rhombohedral RbCu2Si (space group R-3m) / DFT-PBEsol / calculated energy gap 0.00 eV
Cu2ZnGa (space group P-3m1) / DFT-r2SCAN / magnetic moment 0.00 Bohr magnetons per atom